Calculated properties

formula	symmetry	theory	remark	energy of mixing from Cd2TiO4 and Cd2ZrO4 in the P4322 structure [meV/atom]
ordered Cd2Zr0.5Ti0.5O4	P222_1	vdW-DF-cx	doubtful: it includes the strain energy of another functional's geometry	4.086
ordered Cd2Zr0.25Ti0.75O4	P2	DFT (LDA)	doubtful: it includes the strain energy of another functional's geometry	2.977